Simulation summary

r2SCAN+U gives CrHoO6Te (P-31c) a Ho 5d orbital occupancy per atom of 1.1, a mean energy of the filled holmium 5d states measured from the valence band edge of -3.88 eV, a Cr 3d orbital occupancy per atom of 4.1, a mean energy of the filled chromium 3d states measured from the valence band edge of -1.96 eV, a Te 5s orbital occupancy per atom of 0.7 and a mean energy of the filled tellurium 5s states measured from the valence band edge of -9.97 eV.

r²SCAN predicts that AgAuBaF6 (C2) has a F 2p orbital occupancy per atom of 5.7 and a mean energy of the filled fluorine 2p states measured from the valence band edge of -4.16 eV.

r²SCAN gives Au5La5Ni2 (C2/m) a La 5d orbital occupancy per atom of 2.2, a barycentre of the filled part of the La 5d band referenced to the Fermi energy of -2.43 eV, a La 4f orbital occupancy per atom of 0.2, a barycentre of the filled part of the La 4f band referenced to the Fermi energy of -2.18 eV, a Ni 3d orbital occupancy per atom of 8.9 and a barycentre of the filled part of the Ni 3d band referenced to the Fermi energy of -1.56 eV.

r²SCAN gives Sr4Au2In5 (P2/m) an Au 5d orbital occupancy per atom of 9.8, a barycentre of the filled part of the Au 5d band referenced to the Fermi energy of -4.64 eV, an In 5s orbital occupancy per atom of 1.4, a barycentre of the filled part of the In 5s band referenced to the Fermi energy of -5.16 eV, an In 5p orbital occupancy per atom of 2.4 and a barycentre of the filled part of the In 5p band referenced to the Fermi energy of -1.89 eV.